Calculated properties

Ni(111) (clean surface), ordered monolayer of the carboxylic acid C13H26O2 (R-COOH → RCOO* + ½ H2, R = dodecyl), 5.5 molecules per nm², 2 per cell | r²SCAN+rVV10 on rev-vdW-DF2 geometries (remark: this kind of calculation missed its lab check; such changes were mostly too negative) | change in work function on coating: -1.39 eV
Au(111) (clean surface), ordered monolayer of the amine C8H19N (R-NH2 → RNH2*, R = octyl), 5.49 molecules per nm², 2 per cell | optB88-vdW on rev-vdW-DF2 geometries (remark: this kind of calculation missed its lab check; such changes were mostly too negative; noisy by about 0.05 eV; without the herringbone reconstruction; not every molecule is bonded to the surface) | change in work function on coating: -2.12 eV
Pt(111) (clean surface), ordered monolayer of the phosphonic acid C11H25O3P (R-PO(OH)2 → RPO3H* + ½ H2, R = undecyl), 5 molecules per nm², 1 per cell | BEEF-vdW on rev-vdW-DF2 geometries (remark: this kind of calculation missed its lab check; such changes were mostly too negative; includes a rearrangement of the surface) | change in work function on coating: -2.07 eV
Ta(110) (clean surface), ordered monolayer of the amine C12H27N (R-NH2 → RNH2*, R = dodecyl), 3.72 molecules per nm², 2 per cell | r²SCAN+rVV10 on rev-vdW-DF2 geometries (remark: this kind of calculation missed its lab check; such changes were mostly too negative) | change in work function on coating: -2.73 eV
unfunctionalized GaN(10-10), ordered monolayer of the carboxylic acid C8H8O2 (R-COOH → RCOO* + H*, R = benzyl, H* on a surface anion), 3.04 molecules per nm², 1 per cell | r²SCAN+rVV10 on rev-vdW-DF2 geometries (remark: this kind of calculation missed its lab check; such changes were mostly too negative) | change in work function on coating (the step in the vacuum level, with no band bending): -1.16 eV
unfunctionalized AlN(10-10), ordered monolayer of the phosphonic acid C2H7O3P (R-PO(OH)2 → RPO3H* + H*, R = ethyl, H* on a surface anion), 3.24 molecules per nm², 1 per cell | BEEF-vdW on rev-vdW-DF2 geometries (remark: this kind of calculation missed its lab check; such changes were mostly too negative; protons moved, so the layer isn't quite the equation's product) | change in work function on coating (the step in the vacuum level, with no band bending): 0.89 eV
Rh(111) (clean surface), ordered monolayer of the thiol C11H24OS (R-SH → RS* + ½ H2, R = 11-hydroxyundecyl), 5.36 molecules per nm², 1 per cell | BEEF-vdW on rev-vdW-DF2 geometries (remark: this kind of calculation missed its lab check; such changes were mostly too negative) | change in work function on coating: -2.03 eV
unfunctionalized NiAl(110), ordered monolayer of the amine C18H39N (R-NH2 → RNH2*, R = octadecyl), 4.33 molecules per nm², 1 per cell | r²SCAN+rVV10 on rev-vdW-DF2 geometries (remark: this kind of calculation missed its lab check; such changes were mostly too negative) | change in work function on coating: -2.99 eV
Al(111) (clean surface), ordered monolayer of the phosphonic acid C4H11O3P (R-PO(OH)2 → RPO3H* + ½ H2, R = butyl), 3.63 molecules per nm², 1 per cell | rev-vdW-DF2 (remark: this kind of calculation missed its lab check; such changes were mostly too negative; a thicker slab binds a little more weakly) | change in work function on coating: -1.71 eV
bare tetragonal SrTiO3(001), SrO-ended, ordered monolayer of the phosphonic acid C10H6F17O3P (R-PO(OH)2 → RPO3H* + H*, R = 1H,1H,2H,2H-perfluorodecyl, H* on a surface anion), 3.3 molecules per nm², 1 per cell | BEEF-vdW on rev-vdW-DF2 geometries (remark: this kind of calculation missed its lab check; such changes were mostly too negative; protons moved, so the layer isn't quite the equation's product; includes a rearrangement of the surface) | change in work function on coating (the step in the vacuum level, with no band bending): 3.19 eV
(001) face of bare monoclinic ZrO2, ordered monolayer of the alcohol C8H18O (R-OH → RO* + H*, R = octyl, H* on a surface anion), 2.48 molecules per nm², 2 per cell | BEEF-vdW on rev-vdW-DF2 geometries (remark: this kind of calculation missed its lab check; such changes were mostly too negative; the surface may rebuild to a lower form) | change in work function on coating (the step in the vacuum level, with no band bending): -0.92 eV
bare rutile TiO2(110), ordered monolayer of the thiol C11H25NS (R-SH → RS* + H*, R = 11-aminoundecyl, H* on a surface anion), 2.61 molecules per nm², 1 per cell | rev-vdW-DF2 (remark: this kind of calculation missed its lab check; sensitive to the slab's thickness; such changes were mostly too negative) | change in work function on coating (the step in the vacuum level, with no band bending): -1.43 eV
unfunctionalized RuAl(110), ordered monolayer of the amine C8H19N (R-NH2 → RNH2*, R = octyl), 5.32 molecules per nm², 2 per cell | rev-vdW-DF2 (remark: this kind of calculation missed its lab check; r2SCAN+rVV10's magnetism here may be an artefact; such changes were mostly too negative; its size may be too small, as electrons may leak into the layer) | change in work function on coating: -3.15 eV